First-principles data

orthorhombic ScGeSbTe<sub>4</sub> in F222, orthorhombic, I-4m2 ordered phase; DFT (PBEsol); a-axis lattice constant 8.362 angstrom; unit-cell edge length b 8.416 angstrom; c-axis lattice parameter 11.70 angstrom; volumetric mass density 6.047 g/cm³; mean distance to the closest neighbouring atom 2.890 angstrom
rhombohedral InGa<sub>3</sub>P<sub>4</sub> in R3m, rhombohedral; DFT (PBE); a-axis lattice constant 3.972 angstrom; c-axis lattice parameter 39.05 angstrom; volumetric mass density 4.183 g/cm³; mean distance to the closest neighbouring atom 2.401 angstrom
MoSSe, nanosheet; DFT (PBE); a-axis lattice constant 3.249 angstrom; mean distance to the closest neighbouring atom 2.458 angstrom; z<sub>max</sub> − z<sub>min</sub> of the atomic positions 3.234 angstrom; minimum first-shell coordination distance d<sub>min</sub> of S 2.420 angstrom; longest S–neighbour distance in the first coordination sphere 2.420 angstrom
monoclinic V<sub>2</sub>Cr<sub>2</sub>O<sub>3</sub>F<sub>9</sub> in C2, monoclinic; PBE+U; a-axis lattice constant 9.394 angstrom; unit-cell edge length b 5.179 angstrom; c-axis lattice parameter 8.907 angstrom; conventional-cell β 107.9 degrees
Mo4S3Se3Te2 in Pm, -1% biaxial strain in the (001) plane; PBE+D3(BJ); a-axis lattice constant 5.611 angstrom; unit-cell edge length b 3.249 angstrom; c-axis lattice parameter 12.82 angstrom; volumetric mass density 6.905 g/cm³; mean distance to the closest neighbouring atom 2.479 angstrom; minimum first-shell coordination distance d<sub>min</sub> of Te 2.698 angstrom
Pb3CdS4 in Pmmm, -1% biaxial strain in the (001) plane; r2SCAN meta-GGA; a-axis lattice constant 4.070 angstrom; unit-cell edge length b 5.830 angstrom; c-axis lattice parameter 8.355 angstrom; volumetric mass density 7.223 g/cm³; mean distance to the closest neighbouring atom 2.851 angstrom; minimum first-shell coordination distance d<sub>min</sub> of Cd 2.779 angstrom
trigonal InGaSSe in P3m1, trigonal, under biaxial strain of +1.5% in the (0001) plane; PBE+D3(BJ); a-axis lattice constant 3.875 angstrom; c-axis lattice parameter 15.83 angstrom; volumetric mass density 4.771 g/cm³; mean distance to the closest neighbouring atom 2.517 angstrom; minimum first-shell coordination distance d<sub>min</sub> of Se 2.509 angstrom; longest Se–neighbour distance in the first coordination sphere 2.622 angstrom
orthorhombic GeSi<sub>2</sub>O<sub>6</sub> in C222, orthorhombic; DFT (PBEsol); a-axis lattice constant 5.140 angstrom; unit-cell edge length b 9.043 angstrom; c-axis lattice parameter 5.664 angstrom; volumetric mass density 2.836 g/cm³; mean distance to the closest neighbouring atom 1.629 angstrom; minimum first-shell coordination distance d<sub>min</sub> of Ge 1.733 angstrom